Ag1 Pd2 W1 [P4/mmm, #123], +1.5% biaxial strain in the (001) plane, other dimensions held
functional: MACE-MPA-0 (machine-learned potential)
strain-induced change in total energy: 8.187 meV per atom
direction-averaged in-plane stress σip (positive for tension): 5.248 GPa